Calculations on CH<sub>2</sub>NH adsorbed on θ-CuAl<sub>2</sub>(001) with Al termination with rev-vdW-DF2 yield a ZPE change on adsorption of 0.07 eV, a Bader charge on the adsorbate (net) of -1.61 e, a work function shift on adsorption at 1 adsorbate per 1.46 nm² of -0.21 eV and a harmonic ν<sub>max</sub> of the adsorbate of 3288 1/cm.
Calculations on WO2Cl adsorbed on Si-terminated tetragonal WSi2(112) with rev-vdW-DF2 yield a ZPE change on adsorption of 0.04 eV, a Bader charge on the adsorbate (net) of -1.67 e, a work function shift on adsorption at 1 adsorbate per 1.24 nm² of 0.54 eV and a harmonic ν<sub>max</sub> of the adsorbate of 597 1/cm.